Simulation summary

Calculations on 2H-silicon carbide with r²SCAN yield an energy difference ΔE with respect to the zincblende phase of 4.05 meV/atom.